DFT results

Task: estimate the PBE0-D3(BJ) result for the gas-phase reaction LaCl2(SMe) → LaCl2 + SMe.
Answer: La-S bond distance to the departing ligand in the reactant complex 2.641 angstrom, Wiberg-Mayer bond order to the leaving group (total) 1.08, relaxed force constant of the breaking bond 153 N/m, Bader charge of the leaving ligand in the reactant -0.60 e and electronic dissociation energy with fragments kept at their geometries in the reactant 374 kJ mol⁻¹